First-principles data

Al1 N1, Au in an interstitial position (Au(i)), +1 charge state, 1 × 10²⁰ defects per cm³, excluding scattering by free carriers, isotropic average; r²SCAN + T-matrix and Boltzmann transport (remark: this method missed its lab check on dopants that give free carriers; the defect's scattering is probably a little low; rough, as an atom is too loosely held to be harmonic); lattice thermal conductivity κL at 300 K for a boundary mean free path of 20 nm 24.6 W/m-K; lattice thermal conductivity κL at 300 K for a boundary mean free path of 100 nm 45.0 W/m-K; lattice thermal conductivity κL at 300 K for a boundary mean free path of 1000 nm 63.0 W/m-K
monoclinic Ga2O3, Fe in an interstitial position (Fe(i)), charge state +3, 5 unpaired electrons, free-carrier scattering neglected, directionally averaged; HSE06 (partly with r²SCAN force constants) + T-matrix and Boltzmann transport (remark: the same calculation in r2SCAN missed its lab check on dopants that give free carriers; the defect's scattering is probably a little low; leaves out scattering by the defect's spin or reorientation; rough, as a distortion around the defect is nearly unstable); 300 K lattice thermal conductivity at a defect density of 1E17 cm-3 16.2 W/m-K; lattice component of the thermal conductivity at 300 K with 1 × 10¹⁸ defects per cm³ 16.1 W/m-K; phonon thermal conductivity at 300 K and a defect density of 1 × 10¹⁹ cm⁻³ 15.1 W/m-K; κph (T = 300 K, N_def = 1 × 10²⁰ cm⁻³) 10.6 W/m-K; κ_lat(300 K) at a defect concentration of 1×10²¹ cm⁻³ 5.08 W/m-K
Ge, Pt in an interstitial position (Pt(i)), electrically neutral, 1x10^20 defects/cc; HSE06 (partly with r²SCAN force constants) + T-matrix and Boltzmann transport (remark: the same calculation in r2SCAN missed its lab check; from a small supercell, whose images affect the defect strongly; rough, as an atom is too loosely held to be harmonic); κL (300 K, massless defect, IFC perturbation only) 40.1 W/m-K
zinc-blende BP (space group F-43m), La on B's site, charge +1, 1 unpaired electron, La relaxed off the site, no free-carrier scattering; PBEsol (partly with r²SCAN force constants) + T-matrix and Boltzmann transport (remark: the same calculation in r2SCAN missed its lab check on dopants that give free carriers; leaves out scattering by the defect's spin or reorientation; rough, as it's largely extrapolated to long waves; rough, as its electronic state depends on the k-points; sensitive to a small gap between the defect's levels); κ_lat(300 K) at a defect concentration of 1×10²¹ cm⁻³ 22.0 W/m-K
Ga1 N1, substitutional Bi on the Ga site (BiGa), charge +2, defect conc. 1E20 cm-3, w/o free-carrier scattering; r²SCAN + T-matrix and Boltzmann transport (remark: this method missed its lab check on dopants that give free carriers; the defect's scattering is probably a little low); 300 K lattice thermal conductivity k⊥c 90.8 W/m-K; lattice contribution to the thermal conductivity in the c direction at 300 K 88.2 W/m-K
3C-SiC (space group F-43m), Br on C's site, charge +1, no free-carrier scattering; HSE06 (partly with r²SCAN force constants) + T-matrix and Boltzmann transport (remark: the same calculation in r2SCAN missed its lab check on dopants that give free carriers; the defect's scattering is probably a little low; may not be converged in the phonon mesh; from a small supercell, whose images affect the defect strongly); 300 K lattice thermal conductivity at a defect density of 1E17 cm-3 536 W/m-K; lattice component of the thermal conductivity at 300 K with 1 × 10¹⁸ defects per cm³ 503 W/m-K; phonon thermal conductivity at 300 K and a defect density of 1 × 10¹⁹ cm⁻³ 389 W/m-K; κph (T = 300 K, N_def = 1 × 10²⁰ cm⁻³) 204 W/m-K
m-ZrO2, substitutional Fe on the Zr site (FeZr), charge state -1, 5 unpaired electrons, free-carrier scattering neglected, directionally averaged; HSE06 (partly with r²SCAN force constants) + T-matrix and Boltzmann transport (remark: the same calculation in r2SCAN missed its lab check on dopants that give free carriers; the defect's scattering is probably a little low; leaves out scattering by the defect's spin or reorientation; the host's anharmonic force constants fit less well than usual); 300 K lattice thermal conductivity at a defect density of 1E17 cm-3 10.6 W/m-K; lattice component of the thermal conductivity at 300 K with 1 × 10¹⁸ defects per cm³ 10.6 W/m-K; phonon thermal conductivity at 300 K and a defect density of 1 × 10¹⁹ cm⁻³ 10.4 W/m-K; κph (T = 300 K, N_def = 1 × 10²⁰ cm⁻³) 9.17 W/m-K; κ_lat(300 K) at a defect concentration of 1×10²¹ cm⁻³ 5.60 W/m-K
zincblende GeSi, substitutional S on the Ge site (SGe), modeled as ordered, uncharged defects at 1E20/cm³; PBEsol (partly with r²SCAN force constants) + T-matrix and Boltzmann transport (remark: the same calculation in r2SCAN missed its lab check; rough, as its electronic state depends on the k-points; the real, disordered material conducts heat much less well; the force constants are rough); phonon thermal conductivity at 300 K with the defect's mass mismatch but unchanged force constants 84.5 W/m-K; lattice thermal conductivity κL at 300 K including only the force-constant perturbation of the defect 25.1 W/m-K
Te1 Zn1, substitutional As on the Te site (AsTe), q = -1, without phonon-carrier scattering; PBEsol (partly with r²SCAN force constants) + T-matrix and Boltzmann transport (remark: the same calculation in r2SCAN missed its lab check on dopants that give free carriers; the defect's scattering is probably a little low); 300 K lattice thermal conductivity at a defect density of 1E17 cm-3 21.6 W/m-K; lattice component of the thermal conductivity at 300 K with 1 × 10¹⁸ defects per cm³ 21.6 W/m-K; phonon thermal conductivity at 300 K and a defect density of 1 × 10¹⁹ cm⁻³ 21.3 W/m-K; κph (T = 300 K, N_def = 1 × 10²⁰ cm⁻³) 19.4 W/m-K; κ_lat(300 K) at a defect concentration of 1×10²¹ cm⁻³ 11.3 W/m-K
wurtzite ZnO (space group P63mc), Cr on Zn's site, charge +2, 2 unpaired electrons, no free-carrier scattering, averaged over directions; PBEsol (partly with r²SCAN force constants) + T-matrix and Boltzmann transport (remark: the same calculation in r2SCAN missed its lab check on dopants that give free carriers; the defect's scattering is probably a little low; leaves out scattering by the defect's spin or reorientation); 300 K lattice thermal conductivity at a defect density of 1E17 cm-3 46.4 W/m-K; lattice component of the thermal conductivity at 300 K with 1 × 10¹⁸ defects per cm³ 46.2 W/m-K; phonon thermal conductivity at 300 K and a defect density of 1 × 10¹⁹ cm⁻³ 44.7 W/m-K; κph (T = 300 K, N_def = 1 × 10²⁰ cm⁻³) 35.5 W/m-K; κ_lat(300 K) at a defect concentration of 1×10²¹ cm⁻³ 17.4 W/m-K
In1 P1, C in an interstitial position (C(i)), q = +2, without phonon-carrier scattering; r²SCAN + T-matrix and Boltzmann transport (remark: this method missed its lab check on dopants that give free carriers; the defect's scattering is probably a little low; rough, as it's largely extrapolated to long waves); κ_lat(300 K) at a defect concentration of 1×10²¹ cm⁻³ 5.33 W/m-K
β-Si3N4 (space group P63/m), Se on N's site, 2c (on the threefold axis) N site, charge -1, no free-carrier scattering, averaged over directions; PBEsol (partly with r²SCAN force constants) + T-matrix and Boltzmann transport (remark: the same calculation in r2SCAN missed its lab check on dopants that give free carriers; the defect's scattering is probably a little low; may not be converged in the phonon mesh; rough, as it's largely extrapolated to long waves; this method makes the pure crystal's conductivity far too high); κ_lat(300 K) at a defect concentration of 1×10²¹ cm⁻³ 22.0 W/m-K
C (space group Fd-3m), Ca on C's site, neutral; PBEsol (partly with r²SCAN force constants) + T-matrix and Boltzmann transport (remark: the same calculation in r2SCAN missed its lab check; rough, as its electronic state depends on the k-points; the force constants are rough; sensitive to a small gap between the defect's levels); 300 K lattice thermal conductivity at a defect density of 1E17 cm-3 2290 W/m-K; lattice component of the thermal conductivity at 300 K with 1 × 10¹⁸ defects per cm³ 2120 W/m-K; phonon thermal conductivity at 300 K and a defect density of 1 × 10¹⁹ cm⁻³ 1370 W/m-K; κph (T = 300 K, N_def = 1 × 10²⁰ cm⁻³) 473 W/m-K